First-principles data

formula & symmetry & theory & calculated E_gap [eV] \\
\hline
Y2HfNb & Pmm2, No. 25 & DFT-PBEsol & 0.00 \\